DFT results

Ga₂TeS, substitutional cadmium on the gallium site (next to 1 Ga, 1 S and 2 Te) in a sheet, substitution level 1/16 by HSE06 (remark: doubtful) -> work function 5.77 eV
Fe₃Cr₃GeAs₂ (space group P-62m, no. 189), (10-10) face, slab thickness = 5.1 Å by r2SCAN -> density of states within about 0.2 eV of the Fermi level 0.552 states/eV per atom, spin polarisation near the Fermi level -3.47 %, largest spin moment on one atom 3.422 μB
U₂SbN₂ (space group P-3m1, no. 164), substitutional sulfur on the antimony site, substitution level 1/6 by PBEsol -> density of states within about 0.4 eV of the Fermi level 1.761 states/eV per atom, spin polarisation near the Fermi level 61.27 %, net spin moment of the cell 17.83 μB, largest spin moment on one atom 1.193 μB
CaSr₁₁ (space group P4/mmm, no. 123), neutral strontium interstitial, Sr-rich case, periodic cell with 24 atoms by r2SCAN -> formation energy 2.07 eV
gamma-MoCuO₄ (space group P-1, no. 2), substitutional indium on the copper site (site 2 of 3), substitution level 1/6 by r2SCAN -> substitution energy -2.15 eV
Cu₂Pt₃Fe (space group Cmmm, no. 65) by r2SCAN -> formation energy -0.26 eV per atom
Mn₃Hf₂Ge (space group P6₃/mmc, no. 194), (10-10) face, slab thickness = 8.5 Å by PBEsol+DMFT -> largest lasting moment of a d shell in the paramagnet 3.156 μB, largest instantaneous moment of a d shell 3.380 μB
TiNb3CN3 (space group R3m), (11-20) surface, 4.6 Å film by r2SCAN -> density of states within about 0.2 eV of the Fermi level 0.568 states/eV per atom
HgTl4S2 (space group P-1), (100) surface, 11.6 Å film by HISS+SOC -> ionization energy 4.96 eV
Cu₃Ni₄Pd (space group P2/c, no. 13), substitutional indium on the palladium site, substitution level 1/4 by PBEsol (remark: doubtful: the average over energy may be far from the value at the Fermi level itself, and can even change the other way) -> spin polarisation near the Fermi level -32.48 %
Ba₂SiO₂S₂ (space group P2₁/m, no. 11), (010) face, slab thickness = 15.1 Å by PBEsol -> surface energy 0.49 J/m²
Sc2Ni6Si, (0001) film, about 11 Å thick (on the ordered crystal's own axes), with Fe for the outermost Ni by HISS -> magnetic moment 0.83 μB per atom